We ran HSE06@PBE on the (010) Be₃Zn₃S₄Se₂ surface (Cm) (thickness t = 5.6 Å) and found that its E_vac − E_CBM is 3.58 eV.
When the (010) CSi₇ surface (Cm) (thickness t = 5.4 Å) is calculated with DFT (r2SCAN), the specific surface energy is 1.33 J/m².